Relaxed structures from a DFT study of C on O's site next to La on Hf's site in HfO2 (P21/c)

They can include metastable forms and reference structures, such as a clean host or a free molecule. Learned potentials proposed many of the starting structures, and made any amorphous part.

A periodic cell (CHf47LaO95, charge +1, net moment 2 μB), relaxed in HSE06:
144
Lattice="-4.2489 10.3633 -5.2169 4.2489 10.3633 5.2169 11.0918 -5.1816 -5.2374" pbc="T T T"
Hf 7.744 5.322 -9.005
O 6.19 6.495 -7.957
O 6.657 3.87 -7.742
O 6.648 9.037 -7.74
O 8.686 6.288 -7.355
O 8.491 0.947 -7.091
O 3.375 6.039 -7.026
O 8.438 11.278 -7.013
Hf 5.09 4.964 -6.755
Hf 5.083 10.155 -6.746
Hf 7.331 7.549 -6.37
Hf 7.298 2.41 -6.325
Hf 2.222 7.528 -6.304
O 9.025 -1.699 -6.029
O 3.916 3.435 -6.031
O 8.953 3.579 -5.962
O 3.906 8.655 -6.021
O 9.006 8.672 -6.028
O -1.465 9.05 -5.89
C -1.893 10.374 -5.586
O 10.853 -3.924 -5.362
O 5.754 1.27 -5.352
O 10.832 1.284 -5.358
O 5.755 6.445 -5.363
O 0.826 11.527 -5.387
O 10.83 11.611 -5.358
O 0.612 6.449 -5.337
O 10.86 6.454 -5.332
O 5.719 11.617 -5.328
O 6.214 3.933 -5.133
O 1.046 9.039 -5.139
O 6.24 9.094 -5.13
O 8.078 1.71 -4.471
O 8.108 6.805 -4.548
O 2.941 6.91 -4.423
O 2.989 12.094 -4.409
O 8.022 12.076 -4.422
Hf 4.691 7.968 -4.151
Hf 9.77 7.986 -4.156
Hf 9.776 -2.389 -4.134
Hf 4.654 2.807 -4.15
Hf 9.763 2.842 -4.147
Hf -0.448 7.953 -4.066
La -0.683 12.953 -4.084
Hf 4.671 13.183 -4.111
Hf 9.713 13.161 -4.134
Hf 6.926 0.228 -3.744
Hf 11.949 0.269 -3.69
Hf 1.779 5.403 -3.713
Hf 6.88 5.39 -3.721
Hf 11.985 5.415 -3.716
Hf 1.852 10.563 -3.693
Hf 6.873 10.564 -3.702
Hf 11.97 10.585 -3.732
Hf 6.874 15.769 -3.707
O 3.501 4.349 -3.474
O 8.609 -0.872 -3.432
O 8.562 4.279 -3.373
O 3.516 9.462 -3.414
O 8.576 9.459 -3.404
O 3.456 14.674 -3.395
O 8.577 14.672 -3.41
O -1.691 9.334 -3.273
O 5.312 1.308 -2.755
O 10.38 1.367 -2.722
O 0.185 6.515 -2.722
O 5.312 6.488 -2.736
O 10.427 6.534 -2.731
O 5.337 11.696 -2.719
O 10.408 11.706 -2.746
O 5.317 16.883 -2.731
O 0.356 11.534 -2.609
O 5.859 -1.359 -2.519
O 5.788 3.822 -2.541
O 0.608 3.905 -2.543
O 10.901 3.877 -2.516
O 0.696 8.99 -2.502
O 5.808 9.006 -2.51
O 10.907 9.051 -2.501
O 5.783 14.216 -2.49
O 0.698 14.256 -2.415
O 7.649 6.098 -1.868
O 2.553 16.551 -1.855
O 7.626 0.885 -1.845
O 2.49 6.034 -1.805
O 12.745 6.089 -1.838
O 7.617 11.229 -1.796
O 2.625 11.284 -1.829
Hf 4.464 -0.202 -1.574
O 2.443 0.733 -1.551
Hf 4.212 4.926 -1.537
Hf -0.944 5.016 -1.531
Hf 9.344 4.987 -1.534
Hf -0.86 10.143 -1.519
Hf 4.255 10.145 -1.531
Hf 9.331 10.149 -1.531
Hf -0.933 15.337 -1.528
Hf 4.21 15.355 -1.542
Hf 1.157 2.508 -1.162
Hf 6.49 2.424 -1.08
Hf 11.511 2.391 -1.092
Hf 6.439 7.528 -1.098
Hf 1.344 7.552 -1.082
Hf 11.556 7.579 -1.1
Hf 1.35 12.737 -1.086
Hf 6.441 12.74 -1.084
Hf 1.228 17.879 -1.107
O 2.951 3.381 -1.018
O 8.185 3.497 -0.78
O 13.217 3.485 -0.814
O 3.056 8.65 -0.808
O 8.134 8.667 -0.779
O 3.041 13.872 -0.787
O 4.844 6.449 -0.121
O 9.993 6.458 -0.123
O 4.897 11.61 -0.111
O 5.373 3.957 0.032
O 0.234 3.942 0.089
O 10.475 3.945 0.115
O 0.242 9.122 0.106
O 5.37 9.105 0.114
O 10.46 9.113 0.1
O 0.226 14.281 0.141
O 5.367 14.293 0.105
O 0.146 19.397 0.102
O 2.098 17.248 0.71
O 7.189 6.859 0.759
O 12.309 6.902 0.789
O 2.034 6.958 0.817
O 2.098 12.074 0.786
O 7.175 12.064 0.887
Hf 3.768 7.983 1.072
Hf 8.884 7.97 1.058
Hf 3.778 13.195 1.056
Hf 5.968 5.36 1.503
Hf 5.989 10.519 1.483
O 2.554 4.465 1.826
O 2.618 9.512 1.806
O 2.575 14.674 1.81
O 7.722 9.464 1.89
O 4.423 6.528 2.498
O 4.511 11.712 2.477
O 4.914 9.039 2.719
Hf 3.316 10.132 3.697

A periodic cell (CHf47LaO95, charge +2, net moment 1 μB), relaxed in HSE06:
144
Lattice="-4.2489 10.3633 -5.2169 4.2489 10.3633 5.2169 11.0918 -5.1816 -5.2374" pbc="T T T"
Hf 7.653 5.243 -8.867
O 6.172 6.488 -7.94
O 6.645 9.038 -7.751
O 6.654 3.849 -7.727
O 8.672 6.33 -7.395
O 8.442 0.927 -7.067
O 3.362 6.002 -7.028
O 8.44 11.298 -7.009
Hf 5.056 4.951 -6.731
Hf 5.077 10.159 -6.75
Hf 7.325 7.575 -6.35
Hf 7.273 2.396 -6.292
Hf 2.242 7.509 -6.307
O 3.945 8.616 -6.054
O 9.08 -1.72 -6.04
O 3.912 3.414 -6.03
O 8.949 3.574 -6.005
O -1.153 8.645 -6.024
O 9.01 8.689 -6.03
O 10.818 1.294 -5.363
O 5.761 6.434 -5.356
O 0.706 11.464 -5.367
O 10.846 11.635 -5.354
O 11.023 -3.885 -5.313
O 5.735 1.258 -5.331
O 0.646 6.42 -5.342
O 10.856 6.45 -5.33
O 5.717 11.614 -5.336
O 6.201 3.921 -5.126
O 1.18 9.02 -5.113
O 6.249 9.098 -5.137
O 8.06 1.722 -4.453
O 8.108 6.809 -4.548
O 2.975 6.896 -4.433
O 2.93 12.097 -4.42
O 8.019 12.086 -4.425
Hf 9.759 2.85 -4.159
Hf 4.7 7.968 -4.159
Hf 9.771 7.985 -4.157
Hf 9.717 13.139 -4.165
Hf 9.751 -2.364 -4.127
Hf 4.635 2.785 -4.129
Hf -0.455 7.964 -4.139
Hf 4.647 13.164 -4.137
La -0.623 13.042 -4.041
Hf 6.893 0.232 -3.731
Hf 11.946 0.304 -3.677
Hf 1.781 5.424 -3.738
Hf 6.877 5.382 -3.725
Hf 11.99 5.409 -3.711
Hf 1.834 10.544 -3.69
Hf 6.872 10.564 -3.703
Hf 11.94 10.586 -3.74
Hf 6.874 15.75 -3.719
O 3.489 4.339 -3.469
O 8.605 -0.854 -3.448
O 8.574 4.297 -3.396
O -1.659 9.426 -3.356
O 3.527 9.471 -3.438
O 8.579 9.463 -3.407
O 3.468 14.671 -3.427
O 8.604 14.674 -3.422
O 5.28 1.289 -2.724
O 10.373 1.381 -2.723
O 0.18 6.527 -2.735
O 5.309 6.481 -2.736
O 10.447 6.529 -2.725
O 5.322 11.689 -2.734
O 10.383 11.71 -2.734
O 5.318 16.866 -2.743
O 0.57 3.972 -2.601
O 0.345 11.561 -2.601
O 5.861 -1.391 -2.531
O 5.78 3.815 -2.539
O 10.908 3.881 -2.524
O 0.68 9.007 -2.508
O 5.815 8.995 -2.523
O 10.904 9.044 -2.5
O 5.792 14.198 -2.516
O 0.697 14.267 -2.414
O 7.642 6.086 -1.862
O 7.599 0.853 -1.826
O 2.484 6.033 -1.813
O 12.788 6.102 -1.834
O 7.6 11.213 -1.79
O 2.607 11.266 -1.825
O 2.525 16.438 -1.837
Hf 4.222 4.952 -1.556
Hf -0.985 5.076 -1.558
Hf 4.243 10.138 -1.555
Hf 4.229 15.34 -1.559
Hf 4.449 -0.357 -1.53
Hf 9.33 4.974 -1.537
Hf 9.325 10.144 -1.532
Hf -0.849 10.154 -1.53
Hf -0.918 15.375 -1.511
O 2.405 0.743 -1.363
Hf 1.122 2.691 -1.232
Hf 6.44 2.384 -1.084
Hf 11.506 2.404 -1.094
Hf 6.441 7.527 -1.106
Hf 1.336 7.561 -1.101
Hf 11.564 7.577 -1.107
Hf 1.348 12.733 -1.084
Hf 6.431 12.737 -1.096
Hf 1.356 17.913 -1.102
O 2.935 3.386 -1.014
O 8.164 3.459 -0.819
O 13.237 3.496 -0.822
O 3.054 8.639 -0.821
O 8.138 8.655 -0.782
O 3.055 13.842 -0.811
C 2.113 0.743 -0.179
O 4.849 6.446 -0.129
O 10.001 6.457 -0.127
O 4.882 11.597 -0.127
O 5.353 3.948 0.029
O 10.457 3.94 0.099
O 0.271 3.961 0.105
O 0.24 9.128 0.097
O 5.362 9.095 0.085
O 10.471 9.109 0.098
O 0.222 14.286 0.135
O 5.37 14.28 0.089
O 0.194 19.436 0.094
O 7.178 6.883 0.779
O 12.327 6.894 0.787
O 2.026 6.973 0.812
O 2.096 12.071 0.786
O 2.071 17.256 0.774
O 7.148 12.074 0.895
Hf 3.76 13.204 1.027
Hf 3.771 7.971 1.068
Hf 8.885 7.969 1.053
Hf 5.967 10.503 1.417
Hf 5.981 5.366 1.509
O 2.547 4.491 1.838
O 2.648 9.519 1.815
O 2.552 14.683 1.794
O 7.72 9.525 1.866
O 4.447 6.554 2.496
O 4.576 11.749 2.489
O 4.961 9.078 2.719
Hf 3.346 10.13 3.689

A periodic cell (CHf47LaO95, net moment 1 μB), relaxed in HSE06:
144
Lattice="-4.2489 10.3633 -5.2169 4.2489 10.3633 5.2169 11.0918 -5.1816 -5.2374" pbc="T T T"
Hf 7.724 5.308 -9.008
O 6.205 6.493 -7.966
O 6.667 3.87 -7.763
O 6.635 9.037 -7.739
O 8.696 6.339 -7.438
O 8.472 0.925 -7.07
O 3.373 6.057 -7.035
O 8.449 11.289 -7.016
Hf 5.073 4.966 -6.765
Hf 5.08 10.156 -6.751
Hf 7.335 7.559 -6.374
Hf 7.287 2.397 -6.313
Hf 2.192 7.56 -6.304
O -1.156 8.524 -6.072
O 9.029 -1.701 -6.027
O 3.919 3.434 -6.048
O 8.944 3.576 -5.98
O 3.91 8.658 -6.028
O 9.001 8.689 -6.018
O 10.828 1.27 -5.364
O 5.762 6.444 -5.375
O 0.893 11.519 -5.388
O 10.829 -3.902 -5.337
O 5.733 1.263 -5.339
O 0.643 6.411 -5.336
O 10.847 6.443 -5.344
O 5.741 11.614 -5.333
O 10.83 11.619 -5.349
O 6.209 3.931 -5.142
O 1.107 9.048 -5.064
O 6.247 9.092 -5.131
O 8.115 6.792 -4.568
O 8.049 1.711 -4.459
O 2.956 6.908 -4.435
O 3.013 12.092 -4.404
O 8.036 12.083 -4.415
Hf 9.744 2.833 -4.152
Hf 4.689 7.966 -4.159
Hf 9.767 7.982 -4.16
Hf 9.74 13.157 -4.156
Hf 9.742 -2.371 -4.13
Hf 4.648 2.798 -4.136
Hf -0.478 7.954 -4.133
La -0.618 12.986 -4.113
Hf 4.68 13.177 -4.125
Hf 6.855 0.229 -3.692
Hf 11.958 0.27 -3.689
Hf 1.774 5.412 -3.725
Hf 6.874 5.385 -3.726
Hf 11.976 5.405 -3.719
Hf 1.86 10.556 -3.702
Hf 6.879 10.564 -3.701
Hf 11.945 10.579 -3.727
Hf 6.867 15.772 -3.706
O 3.501 4.349 -3.478
O 8.576 -0.87 -3.421
O 8.566 4.286 -3.382
O 3.534 9.463 -3.413
O 8.575 9.452 -3.398
O 3.485 14.677 -3.426
O 8.593 14.684 -3.43
O -1.707 9.347 -3.314
O 5.286 1.334 -2.73
O 10.388 1.367 -2.729
O 0.177 6.508 -2.735
O 5.321 6.497 -2.748
O 10.425 6.529 -2.736
O 5.343 11.694 -2.722
O 10.394 11.709 -2.732
O 5.307 16.885 -2.728
O 0.6 3.915 -2.568
O 0.361 11.537 -2.614
O 5.788 -1.331 -2.473
O 5.793 3.841 -2.547
O 10.899 3.872 -2.518
O 0.673 8.996 -2.489
O 5.821 9.005 -2.508
O 10.893 9.041 -2.487
O 5.799 14.213 -2.5
O 0.704 14.25 -2.413
O 7.647 6.097 -1.863
O 7.648 0.902 -1.848
O 2.501 6.072 -1.835
O 12.733 6.08 -1.831
O 7.614 11.218 -1.792
O 2.624 11.271 -1.817
O 2.499 16.391 -1.83
O 2.425 0.862 -1.626
Hf -0.86 10.138 -1.551
Hf 4.207 4.94 -1.548
Hf -0.948 5.022 -1.548
Hf 9.343 4.985 -1.53
Hf 4.255 10.139 -1.532
Hf 9.324 10.14 -1.516
Hf 4.22 15.336 -1.545
Hf -0.911 15.351 -1.523
Hf 4.242 -0.239 -1.425
Hf 1.137 2.502 -1.182
Hf 6.486 2.405 -1.101
Hf 11.521 2.395 -1.094
Hf 6.444 7.532 -1.093
Hf 1.333 7.556 -1.097
Hf 11.545 7.573 -1.094
Hf 1.348 12.723 -1.091
Hf 6.443 12.74 -1.086
Hf 1.339 17.891 -1.111
O 2.911 3.472 -0.993
O 8.201 3.485 -0.796
O 13.241 3.484 -0.814
O 3.049 8.653 -0.806
O 8.137 8.658 -0.769
O 3.054 13.834 -0.805
C 2.426 0.779 -0.22
O 4.847 6.452 -0.131
O 9.983 6.458 -0.117
O 4.888 11.605 -0.113
O 5.387 3.959 0.02
O 0.256 3.911 0.121
O 10.492 3.948 0.106
O 0.227 9.115 0.105
O 5.364 9.108 0.109
O 10.452 9.11 0.124
O 0.221 14.274 0.142
O 5.365 14.277 0.095
O 0.21 19.43 0.071
O 2.04 6.946 0.805
O 7.17 6.889 0.798
O 12.295 6.908 0.791
O 2.081 12.07 0.789
O 2.058 17.221 0.765
O 7.154 12.093 0.867
Hf 3.766 13.198 1.047
Hf 3.776 7.978 1.073
Hf 8.868 8.007 1.106
Hf 5.982 5.352 1.505
Hf 5.973 10.536 1.474
O 2.612 9.502 1.811
O 7.705 9.536 1.845
O 2.555 14.665 1.806
O 2.54 4.442 1.854
O 4.439 6.533 2.487
O 4.453 11.721 2.475
O 4.929 9.055 2.712
Hf 3.325 10.136 3.687

A periodic cell (CHf47LaO95, charge -1), relaxed in HSE06:
144
Lattice="-4.2489 10.3633 -5.2169 4.2489 10.3633 5.2169 11.0918 -5.1816 -5.2374" pbc="T T T"
La 7.687 5.22 -9.112
O 6.046 6.565 -7.899
O 6.674 9.038 -7.755
O 6.505 3.71 -7.614
O 8.494 0.882 -7.049
O 3.317 6.034 -7.01
O 8.475 11.216 -7.031
O 8.504 6.048 -6.938
Hf 5.091 10.134 -6.773
Hf 5.06 4.978 -6.725
Hf 7.306 2.338 -6.266
Hf 7.299 7.519 -6.343
Hf 2.185 7.563 -6.314
O 8.98 -1.679 -6.043
O 3.899 3.464 -6.003
O 9.003 3.45 -6.01
O 3.908 8.63 -6.046
O 9.014 8.637 -6.037
O -1.334 8.715 -5.982
O 10.798 -3.724 -5.539
O 10.847 1.284 -5.354
O 0.621 6.429 -5.352
O 5.731 11.627 -5.392
C 10.658 14.129 -5.407
O 5.728 1.241 -5.308
O 5.727 6.429 -5.313
O 10.861 6.437 -5.331
O 10.824 11.478 -5.306
O 0.622 11.613 -5.327
O 6.214 3.923 -5.069
O 1.069 9.095 -5.129
O 6.205 9.107 -5.14
O 7.951 12.071 -4.456
O -2.159 12.244 -4.475
O 8.047 1.709 -4.386
O 2.919 6.927 -4.416
O 8.014 6.929 -4.397
O 2.928 12.094 -4.411
Hf 9.78 -2.372 -4.165
Hf 4.652 7.985 -4.155
Hf 4.655 13.165 -4.161
Hf 4.654 2.814 -4.124
Hf 9.773 2.8 -4.144
Hf -0.456 7.946 -4.149
Hf 9.748 7.981 -4.146
Hf -0.451 13.187 -4.147
Hf 9.643 13.05 -3.942
Hf 6.857 0.204 -3.678
Hf 12.002 0.223 -3.725
Hf 1.767 5.399 -3.704
Hf 6.881 5.394 -3.696
Hf 11.95 5.407 -3.739
Hf 6.842 10.543 -3.72
Hf 1.743 10.564 -3.688
Hf 11.982 10.555 -3.724
Hf 6.863 15.765 -3.7
O 3.498 9.517 -3.453
O 3.487 14.693 -3.453
O 8.586 -0.869 -3.43
O 3.492 4.337 -3.432
O 8.613 4.322 -3.424
O 8.584 9.501 -3.426
O 8.497 14.63 -3.369
O -1.448 9.43 -3.328
O 5.313 11.688 -2.763
O 5.296 1.337 -2.706
O 10.435 1.341 -2.733
O 0.192 6.516 -2.729
O 5.312 6.526 -2.726
O 10.38 6.51 -2.739
O 10.431 11.595 -2.677
O 0.199 11.708 -2.711
O 5.287 16.887 -2.735
O 5.773 -1.336 -2.497
O 5.794 3.849 -2.491
O 10.932 3.841 -2.507
O 0.678 3.884 -2.525
O 0.796 9.024 -2.476
O 5.794 9.021 -2.53
O 10.886 9.006 -2.509
O 0.684 14.218 -2.488
O 5.765 14.201 -2.523
O 2.487 0.88 -1.823
O 7.605 0.851 -1.8
O 7.606 6.027 -1.79
O 12.649 6.033 -1.823
O 2.508 6.058 -1.817
O 2.51 11.231 -1.812
O 7.63 11.25 -1.839
O 2.487 16.4 -1.804
Hf 4.223 10.153 -1.556
Hf 4.205 15.338 -1.553
Hf 4.187 -0.215 -1.518
Hf -0.894 4.981 -1.524
Hf 4.25 4.997 -1.534
Hf 9.344 4.964 -1.535
Hf -0.897 10.139 -1.502
Hf 9.327 10.132 -1.525
Hf -0.895 15.298 -1.512
Hf 1.377 2.449 -1.117
Hf 6.438 2.373 -1.082
Hf 11.58 2.355 -1.113
Hf 1.344 7.565 -1.095
Hf 6.437 7.556 -1.098
Hf 11.536 7.569 -1.088
Hf 1.321 12.733 -1.089
Hf 6.446 12.748 -1.112
Hf 1.209 17.932 -1.1
O 3.106 3.502 -0.851
O 13.567 3.339 -0.847
O 8.175 3.442 -0.83
O 3.079 8.63 -0.829
O 8.152 8.629 -0.819
O 3.05 13.816 -0.837
O 4.89 11.627 -0.168
O 9.969 6.44 -0.121
O 4.872 6.452 -0.108
O 5.385 3.942 0.108
O 10.497 3.928 0.08
O 0.242 3.99 0.087
O 0.23 9.107 0.113
O 5.377 9.121 0.05
O 10.455 9.102 0.11
O 0.258 14.221 0.126
O 5.363 14.298 0.086
O 2.07 6.928 0.809
O 7.167 6.922 0.805
O 12.291 6.903 0.791
O 2.085 12.083 0.806
O 7.192 12.093 0.781
O 2.008 17.305 0.8
Hf 3.794 13.198 1.038
Hf 3.797 8.01 1.067
Hf 8.893 7.98 1.077
Hf 6.006 5.406 1.533
Hf 6.032 10.573 1.468
O 2.582 9.513 1.735
O 2.644 4.358 1.78
O 7.746 9.505 1.793
O 2.626 14.687 1.784
O 4.497 11.743 2.392
O 4.42 6.534 2.504
O 4.957 9.059 2.6
Hf 3.377 10.344 3.517

A periodic cell (CHf47LaO95, charge -2, net moment 1 μB), relaxed in HSE06:
144
Lattice="-4.2489 10.3633 -5.2169 4.2489 10.3633 5.2169 11.0918 -5.1816 -5.2374" pbc="T T T"
La 7.736 5.311 -9.002
O 6.03 6.6 -7.847
O 6.676 9.048 -7.75
O 6.48 3.728 -7.624
O 8.483 0.89 -7.064
O 8.466 11.22 -7.05
O 3.305 6.022 -7.011
O 8.534 6.07 -6.869
Hf 5.085 10.137 -6.769
Hf 5.049 4.973 -6.728
Hf 7.283 2.35 -6.303
Hf 7.29 7.542 -6.309
Hf 2.188 7.559 -6.32
O 8.966 -1.662 -6.023
O 3.884 3.457 -6.01
O 8.999 3.453 -6.027
O -1.2 8.628 -6.038
O 3.915 8.622 -6.047
O 9.014 8.652 -6.032
O 10.761 -3.757 -5.49
O 10.841 1.281 -5.361
O 0.653 6.408 -5.355
O 5.685 11.604 -5.356
O 5.719 1.251 -5.336
O 5.721 6.424 -5.297
O 10.873 6.438 -5.323
O 10.832 11.518 -5.344
O 0.616 11.61 -5.334
O 6.202 3.923 -5.079
O 1.112 9.097 -5.122
O 6.21 9.104 -5.134
O 7.978 12.052 -4.466
O -2.154 12.283 -4.473
O 8.031 1.713 -4.408
O 2.921 6.925 -4.411
O 8.002 6.949 -4.369
O 2.912 12.094 -4.415
Hf 9.769 -2.375 -4.158
Hf 9.754 2.804 -4.155
Hf -0.43 7.935 -4.156
Hf -0.441 13.198 -4.157
Hf 4.646 13.153 -4.159
Hf 4.645 2.808 -4.133
Hf 4.649 7.986 -4.148
Hf 9.754 7.984 -4.148
Hf 9.694 13.147 -4.104
Hf 6.86 0.206 -3.697
Hf 11.991 0.222 -3.725
Hf 1.769 5.389 -3.707
Hf 6.863 5.397 -3.699
Hf 11.976 5.402 -3.709
Hf 1.743 10.564 -3.689
Hf 6.852 10.564 -3.721
Hf 11.98 10.572 -3.74
Hf 6.855 15.76 -3.714
O 3.489 14.677 -3.454
O 8.579 -0.867 -3.426
O 3.498 4.342 -3.444
O 8.581 4.322 -3.438
O 3.501 9.521 -3.45
O 8.583 9.499 -3.431
O 8.527 14.675 -3.404
O -1.415 9.421 -3.329
O 10.403 1.33 -2.753
O 5.298 1.334 -2.725
O 0.202 6.506 -2.73
O 5.301 6.528 -2.721
O 10.379 6.51 -2.739
O 10.415 11.631 -2.738
O 0.197 11.707 -2.713
O 5.304 11.691 -2.742
O 5.286 16.885 -2.745
O 5.782 -1.339 -2.509
O 5.785 3.844 -2.499
O 10.871 3.845 -2.531
O 0.675 3.869 -2.516
O 0.818 9.021 -2.464
O 5.789 9.02 -2.526
O 10.887 9.01 -2.519
O 0.683 14.216 -2.496
O 5.775 14.194 -2.517
O 7.596 0.846 -1.806
O 2.487 0.855 -1.802
O 7.588 6.021 -1.788
O 2.509 6.05 -1.818
O 12.677 6.065 -1.832
O 2.512 11.234 -1.811
O 7.611 11.233 -1.825
O 2.516 16.369 -1.828
Hf 9.33 10.146 -1.551
Hf 4.204 -0.222 -1.529
Hf -0.907 4.973 -1.526
Hf 4.243 4.987 -1.535
Hf 9.325 4.963 -1.541
Hf -0.867 10.131 -1.485
Hf 4.223 10.149 -1.549
Hf -0.901 15.319 -1.527
Hf 4.216 15.32 -1.549
Hf 1.341 2.414 -1.112
Hf 6.433 2.368 -1.092
Hf 11.54 2.367 -1.122
Hf 1.346 7.554 -1.092
Hf 6.436 7.562 -1.099
Hf 11.541 7.563 -1.099
Hf 1.325 12.736 -1.087
Hf 6.435 12.737 -1.098
Hf 1.284 17.934 -1.101
O 3.097 3.485 -0.876
O 13.179 3.467 -0.866
O 8.159 3.432 -0.842
O 3.077 8.629 -0.824
O 8.159 8.628 -0.833
O 3.055 13.808 -0.822
O 4.874 6.446 -0.114
O 9.968 6.442 -0.132
O 4.878 11.614 -0.143
C 0.07 19.353 -0.023
O 5.383 3.941 0.097
O 10.44 3.929 0.089
O 0.231 3.978 0.088
O 0.232 9.103 0.116
O 5.376 9.116 0.057
O 10.45 9.115 0.099
O 0.256 14.241 0.115
O 5.358 14.276 0.103
O 2.067 6.919 0.803
O 7.17 6.924 0.8
O 12.273 6.916 0.796
O 2.086 12.07 0.795
O 7.176 12.092 0.8
O 2.109 17.207 0.766
Hf 3.798 7.998 1.07
Hf 8.894 7.989 1.069
Hf 3.789 13.168 1.071
Hf 6.014 5.403 1.529
Hf 6.001 10.568 1.498
O 2.648 4.367 1.767
O 2.589 9.488 1.769
O 7.743 9.512 1.781
O 2.605 14.649 1.812
O 4.464 11.706 2.441
O 4.436 6.522 2.492
O 4.944 9.028 2.599
Hf 3.35 10.176 3.658

A periodic cell (CHf47LaO95, charge -1), relaxed in HSE06:
144
Lattice="-4.2489 10.3633 -5.2169 4.2489 10.3633 5.2169 11.0918 -5.1816 -5.2374" pbc="T T T"
Hf 7.783 5.547 -8.87
O 6.149 6.539 -7.897
O 6.655 3.826 -7.704
O 6.64 9.027 -7.737
O 8.47 0.877 -7.057
O 3.357 6.045 -7.034
O 8.499 6.079 -6.97
O 8.442 11.179 -7.031
Hf 5.092 4.963 -6.757
Hf 5.062 10.14 -6.767
Hf 7.302 2.375 -6.32
Hf 2.178 7.554 -6.315
Hf 7.279 7.575 -6.286
O -1.12 8.556 -6.105
O 9.024 -1.711 -6.048
O 3.918 3.447 -6.049
O 9.013 3.464 -6.043
O 3.908 8.621 -6.048
O 9.012 8.638 -6.031
O 10.834 1.285 -5.363
O 5.728 1.261 -5.342
O 0.619 6.423 -5.335
O 5.718 6.428 -5.323
O 10.858 6.431 -5.349
O 10.84 11.543 -5.35
O 0.639 11.621 -5.339
O 5.679 11.588 -5.342
O 10.975 -3.728 -5.2
O 6.215 3.929 -5.115
O 1.111 9.112 -5.109
O 6.205 9.095 -5.126
O 8.035 1.729 -4.423
O 2.916 6.918 -4.419
O 8.012 6.925 -4.4
O 7.954 12.039 -4.382
O -2.078 12.119 -4.413
O 2.918 12.11 -4.407
Hf 9.762 2.805 -4.156
Hf -0.478 8.006 -4.153
Hf 4.656 13.161 -4.151
Hf 9.771 -2.342 -4.145
Hf 4.648 2.813 -4.148
Hf 4.636 7.977 -4.147
Hf 9.754 7.984 -4.146
Hf 9.694 13.108 -4.106
Hf -0.406 13.191 -4.13
Hf 6.853 0.227 -3.708
Hf 11.997 0.226 -3.72
Hf 1.747 5.402 -3.702
Hf 6.868 5.392 -3.702
Hf 11.979 5.398 -3.746
Hf 6.837 10.539 -3.691
Hf 1.76 10.58 -3.702
Hf 11.972 10.576 -3.733
Hf 6.874 15.761 -3.713
O 3.494 9.518 -3.452
O 3.509 14.69 -3.456
O 8.568 -0.85 -3.436
O 3.482 4.332 -3.44
O 8.585 4.317 -3.438
O -1.621 9.524 -3.409
O 8.58 9.485 -3.416
O 8.583 14.673 -3.425
O 10.396 1.318 -2.753
O 10.326 6.52 -2.753
O 5.302 1.347 -2.731
O 0.18 6.545 -2.737
O 5.299 6.517 -2.732
O 0.206 11.707 -2.717
O 5.296 11.691 -2.728
O 10.401 11.661 -2.724
O 5.307 16.878 -2.734
O 5.797 -1.339 -2.509
O 5.783 3.849 -2.512
O 10.89 3.832 -2.527
O 0.68 3.91 -2.491
O 0.683 9.038 -2.512
O 5.778 9.006 -2.519
O 10.9 9.032 -2.524
O 0.692 14.208 -2.504
O 5.801 14.198 -2.517
O 12.59 6.105 -1.908
O 2.505 0.85 -1.789
O 7.593 0.857 -1.808
O 2.495 6.048 -1.822
O 7.587 6.017 -1.79
O 2.493 11.206 -1.8
O 7.59 11.195 -1.787
O 2.51 16.332 -1.804
Hf 4.22 -0.216 -1.535
Hf -0.898 4.99 -1.528
Hf 4.231 4.99 -1.548
Hf 9.338 4.969 -1.549
Hf -0.884 10.142 -1.519
Hf 4.22 10.146 -1.538
Hf 9.323 10.146 -1.534
Hf -0.902 15.316 -1.526
Hf 4.242 15.313 -1.543
Hf 1.344 17.887 -1.168
Hf 11.502 2.328 -1.093
Hf 1.379 2.427 -1.092
Hf 6.443 2.382 -1.099
Hf 1.326 7.562 -1.102
Hf 6.44 7.558 -1.097
Hf 11.524 7.58 -1.107
Hf 1.338 12.736 -1.087
Hf 6.442 12.73 -1.097
O 3.073 8.599 -0.87
O 13.199 3.261 -0.755
O 8.176 3.435 -0.839
O 3.091 3.479 -0.822
O 8.174 8.608 -0.828
O 3.077 13.793 -0.847
O 4.885 6.436 -0.128
O 9.987 6.442 -0.118
O 4.876 11.618 -0.133
O 5.39 3.938 0.094
O 10.462 3.926 0.092
O 0.247 3.992 0.1
O 0.226 9.098 0.084
O 5.365 9.123 0.052
O 10.457 9.12 0.1
O 0.251 14.252 0.11
O 5.369 14.285 0.1
C 0.399 19.418 0.226
O 2.072 6.89 0.779
O 7.167 6.932 0.822
O 12.329 6.879 0.762
O 2.084 12.096 0.794
O 7.186 12.103 0.794
O 2.003 17.345 0.806
Hf 3.799 7.994 1.05
Hf 8.897 7.993 1.079
Hf 3.8 13.185 1.07
Hf 6.022 5.389 1.511
Hf 6.015 10.581 1.503
O 2.573 9.466 1.667
O 2.624 4.312 1.789
O 7.775 9.547 1.756
O 2.627 14.713 1.768
O 4.563 11.815 2.448
O 4.427 6.482 2.477
O 5.04 8.942 2.588
La 3.364 10.156 3.826
